At the TM level, the (110) surface of AuAg5 (space group P4/mmm) (8.2 Å film) (remark: doubtful: it includes the strain energy of another functional's geometry) shows a surface energy σ of 1.34 J/m².
At the LDA level, the (11-20) surface of WRuB4 (space group P-6m2) (8.7 Å film) (remark: doubtful: it includes the strain energy of another functional's geometry) shows a surface energy σ of 3.64 J/m².